Simulation summary

nickel (Ni), substitutional In atom (InNi), 1-in-27 replacement | HSE06 (remark: doubtful: it includes the strain energy of another functional's geometry) | substitution energy E_sub: -1.20 eV
NaCaLaF6 in P3, Hf substituting for La, 1 in 6 | r²SCAN+D3(BJ) (remark: doubtful: the cell isn't fully relaxed) | substitution energy E_sub: 4.63 eV